First-principles data

Hf9Mo4Ge (P63/mmc, No. 194) by r²SCAN -> states at Fermi level with spin-orbit coupling 0.57 per eV per atom
CoRu3Ir12 (P4/mmm) by r²SCAN -> states at Fermi level with spin-orbit coupling 0.81 per eV per atom, cohesive energy with spin-orbit coupling 6.26 eV/atom
WPt2 (Cmcm) by r²SCAN -> states at Fermi level with spin-orbit coupling 0.41 per eV per atom, cohesive energy with spin-orbit coupling 6.28 eV/atom
Hg6As2ICl2 (P-1, No. 2) by r²SCAN+rVV10 -> states at Fermi level with spin-orbit coupling 0.07 per eV per atom
Ba2Ag3AuIn4 (P-4m2, No. 115) by r²SCAN -> states at Fermi level with spin-orbit coupling 0.56 per eV per atom
Pd4Bi (Imma) by r²SCAN -> states at Fermi level with spin-orbit coupling 0.80 per eV per atom
Cs4TlAg3F12 (Im-3m, No. 229) by r²SCAN -> states at Fermi level with spin-orbit coupling 0.15 per eV per atom
La4PdPtI2 (P2/m) by r²SCAN+rVV10 -> states at Fermi level with spin-orbit coupling 0.92 per eV per atom
BiCu3Se4 (Pmn21, No. 31) by r²SCAN -> states at Fermi level with spin-orbit coupling 0.73 per eV per atom
Ca2Rh3CuSn4 (P-4m2, No. 115) by r²SCAN -> states at Fermi level with spin-orbit coupling 0.55 per eV per atom
Ba2Au7Ge (P-4m2, No. 115) by r²SCAN -> states at Fermi level with spin-orbit coupling 0.27 per eV per atom
RhPt2Cu (R-3m) by r²SCAN -> states at Fermi level with spin-orbit coupling 1.06 per eV per atom, cohesive energy with spin-orbit coupling 4.93 eV/atom
Ti2ZnSb3 (P-4m2) by r²SCAN -> states at Fermi level with spin-orbit coupling 0.57 per eV per atom
Ca2Sc3Sn4 (P21/c, No. 14) by r²SCAN -> states at Fermi level with spin-orbit coupling 0.27 per eV per atom
ScPd9Te2 (P4/mmm, No. 123) by r²SCAN -> states at Fermi level with spin-orbit coupling 0.71 per eV per atom
Rb2In7Bi (P-4m2) by r²SCAN -> states at Fermi level with spin-orbit coupling 0.41 per eV per atom